First-principles data

With RPBE//r2SCAN+rVV10, we obtain for the reaction Si* + F* + HCl(g) → SiCl* + HF(g) at a top Si atom (originally bonded to 3 O and 1 F) on α-cristobalite SiO<sub>2</sub>(101), θ(F) = 4.9 nm⁻² (1.63 nm² cell) (remark: not checked against measurements) a ΔE of ligand uptake of 0.52 eV.
Calculations on the reaction Al(NMe2)* + F* + Ga(NMe2)3(g) → Al(NMe2)2* + GaF(NMe2)2(g) at a top Al atom (originally bonded to 5 F) on amorphous AlF<sub>3</sub> (1.39 nm² cell) with ωB97M-V//r2SCAN+rVV10 (remark: not checked against measurements; one site of one small amorphous model) yield a ΔE of ligand uptake of -0.08 eV.
Calculations on the reaction ZrCl* + F* + HCl(g) → ZrCl2* + HF(g) at a top Zr atom (originally bonded to 6 F) on (100)-oriented β-ZrF<sub>4</sub> surface (1.54 nm² cell) with ωB97M-V//r2SCAN+rVV10 (remark: not checked against measurements) yield a ΔE of ligand uptake of 0.32 eV.
With HSE06-D3(BJ)//r2SCAN+rVV10, we obtain for the reaction In* + Hhfac(g) → In(hfac)* + H* (on O) at a top In atom (originally bonded to 5 O) on bare bixbyite In2O3(111) (1.78 nm² cell) (remark: not checked against measurements; a state may be metastable) a ΔE of ligand uptake of -2.17 eV.
With RPBE//r2SCAN+rVV10, we obtain for the reaction ScCl* + F* + SiCl4(g) → ScCl2* + SiFCl3(g) at a top Sc atom (originally bonded to 5 F) on ScF3(100) at its fivefold site (1.62 nm² cell) (remark: not checked against measurements; a state may be metastable) a ΔE of ligand uptake of 0.32 eV.
With HSE06-D3(BJ)//r2SCAN+rVV10, we obtain for the reaction GaCl* + F* + HCl(g) → GaCl2* + HF(g) at a top Ga atom (originally bonded to 5 F) on amorphous GaF<sub>3</sub> (1.39 nm² cell) (remark: not checked against measurements; a state may be metastable; one site of one small amorphous model) a ΔE of ligand uptake of -0.21 eV.
With RPBE//r2SCAN+rVV10, we obtain for the reaction Co(C2H5)* + Cl* + C2H6(g) → Co(C2H5)2* + HCl(g) at a top Co atom (originally bonded to 5 Cl) on CoCl2(10-14) (1.49 nm² cell) (remark: not checked against measurements; another spin state is close in energy; its electronic state is in doubt) a ΔE of ligand uptake of 1.82 eV.
With ωB97M-V//r2SCAN+rVV10, we obtain for the reaction Al* + CH3CN(g) → Al(CH3CN)* at a top Al atom (originally bonded to 3 O and 3 F) on fluorinated α-Al2O3(0001), with 15.3 F per nm² (1.37 nm² cell) (remark: not checked against measurements; a state may be metastable) a ΔE of ligand uptake of 1.08 eV.
Calculations on the reaction Zr* + F* + HCOOH(g) → Zr(HCOO)* + HF(g) at a top Zr atom (originally bonded to 6 F) on (100)-oriented β-ZrF<sub>4</sub> surface (1.54 nm² cell) with ωB97M-V//r2SCAN+rVV10 (remark: not checked against measurements) yield a ΔE of ligand uptake of -0.54 eV.
With RPBE//r2SCAN+rVV10, we obtain for the reaction Hf* + F* + Ga(NMe2)3(g) → Hf(NMe2)* + GaF(NMe2)2(g) at a top Hf atom (originally bonded to already come out onto the surface, 6.3 Å from its site, and has 6 F) on fluorinated monoclinic HfO2(-111), with 18.3 F per nm² (in a rebuilt form of the surface, 1.31 nm² cell) (remark: not checked against measurements; the surface has many rebuilt forms, and lower ones may exist; the surface is metastable, as it has a lower form) a ΔE of ligand uptake of 0.32 eV.
Calculations on the reaction Zn(hfac)* + F* + Hhfac(g) → Zn(hfac)2* + HF(g) at a top Zn atom (originally bonded to 4 F and 1 O) on (10-10) surface of fluorinated wurtzite-type ZnO, 11.9 F atoms/nm² (1.34 nm² cell) with RPBE//r2SCAN+rVV10 (remark: not checked against measurements; the surface is metastable, as it has a lower form) yield a ΔE of ligand uptake of 1.06 eV.
With ωB97M-V//r2SCAN+rVV10, we obtain for the reaction Sn(hfac)* + F* + Hhfac(g) → Sn(hfac)2* + HF(g) at a top Sn atom (originally bonded to 6 F) on SnF4(001) (1.65 nm² cell) (remark: not checked against measurements) a ΔE of ligand uptake of 0.32 eV.
With HSE06-D3(BJ)//r2SCAN+rVV10, we obtain for the reaction CuBr* + Cl* + HBr(g) → CuBr2* + HCl(g) at a top Cu atom (originally bonded to 4 Cl) on (001) CuCl<sub>2</sub> surface (1.67 nm² cell) (remark: not checked against measurements; a lower magnetic state may exist) a ΔE of ligand uptake of -0.20 eV.
With rev-vdW-DF2//r2SCAN+rVV10, we obtain for the reaction Ti* + F* + SiCl4(g) → TiCl* + SiFCl3(g) at a top Ti atom (originally bonded to 4 O and 2 F) on fluorinated anatase TiO<sub>2</sub>(101) carrying 10.3 F/nm² (1.16 nm² cell) (remark: not checked against measurements) a ΔE of ligand uptake of -0.30 eV.
Calculations on the reaction Mn* + Cl* + Hhfac(g) → Mn(hfac)* + HCl(g) at a top Mn atom (originally bonded to 5 Cl) on MnCl2(10-14) (1.58 nm² cell) with HSE06-D3(BJ)//r2SCAN+rVV10 (remark: not checked against measurements) yield a ΔE of ligand uptake of 0.44 eV.
With r2SCAN+rVV10, we obtain for the reaction ZnCl* + F* + SiCl4(g) → ZnCl2* + SiFCl3(g) at a top Zn atom (originally bonded to 5 F) on (110) ZnF<sub>2</sub> surface (1.65 nm² cell) (remark: not checked against measurements; a state may be metastable) a ΔE of ligand uptake of -0.85 eV.
Calculations on the reaction Mg* + CH3COOH(g) → Mg(CH3COO)* + H* (on O) at a top Mg atom (originally bonded to 5 O) on unpassivated MgO(100) surface (1.41 nm² cell) with ωB97M-V//r2SCAN+rVV10 (remark: not checked against measurements) yield a ΔE of ligand uptake of -1.57 eV.
With r2SCAN+rVV10, we obtain for the reaction Y(hfac)* + F* + Hhfac(g) → Y(hfac)2* + HF(g) at a top Y atom (originally bonded to 8 F) on (010) YF<sub>3</sub> surface (1.66 nm² cell) (remark: not checked against measurements; a state may be metastable) a ΔE of ligand uptake of -0.22 eV.
With r2SCAN+rVV10, we obtain for the reaction Hf(C2H5)* + F* + Zn(C2H5)2(g) → Hf(C2H5)2* + ZnF(C2H5)(g) at a top Hf atom (originally bonded to already come out onto the surface, 6.3 Å from its site, and has 6 F) on fluorinated monoclinic HfO2(-111), with 18.3 F per nm² (in a rebuilt form of the surface, 1.31 nm² cell) (remark: not checked against measurements; the surface has many rebuilt forms, and lower ones may exist; the surface is metastable, as it has a lower form) a ΔE of ligand uptake of 1.20 eV.
With ωB97M-V//r2SCAN+rVV10, we obtain for the reaction Si* + F* + Hacac(g) → Si(acac)* + HF(g) at a top Si atom (originally bonded to 3 N and 1 F) on β-Si<sub>3</sub>N<sub>4</sub>(0001) (θ_F = 6.0 nm⁻², θ_NH = 6.0 nm⁻²) (1.50 nm² cell) (remark: not checked against measurements) a ΔE of ligand uptake of 0.41 eV.
Calculations on the reaction Hf* + F* + HCl(g) → HfCl* + HF(g) at a top Hf atom (originally bonded to 6 F) on amorphous HfF<sub>4</sub> (1.39 nm² cell) with ωB97M-V//r2SCAN+rVV10 (remark: not checked against measurements; one site of one small amorphous model) yield a ΔE of ligand uptake of 0.17 eV.
With r2SCAN+rVV10, we obtain for the reaction La* + en(g) → La(en)* (en = ethylenediamine) at a top La atom (originally bonded to 9 F) on (0001) LaF<sub>3</sub> surface (1.33 nm² cell) (remark: not checked against measurements) a ΔE of ligand uptake of -1.64 eV.
Calculations on the reaction Ir* + Hhfac(g) → Ir(hfac)* + 0.5 H2(g) at the added Ir atom (originally bonded to 3 Ir) on Ir(111) + adatom (1.59 nm² cell) with r2SCAN+rVV10 (remark: not checked against measurements) yield a ΔE of ligand uptake of -2.03 eV.
With rev-vdW-DF2//r2SCAN+rVV10, we obtain for the reaction In(Me2amd)* + F* + H(Me2amd)(g) → In(Me2amd)2* + HF(g) (Me2amd = N,N'-dimethylacetamidinate) at a top In atom (originally bonded to 6 F) on (01-12) InF<sub>3</sub> surface (1.17 nm² cell) (remark: not checked against measurements; a state may be metastable) a ΔE of ligand uptake of 0.86 eV.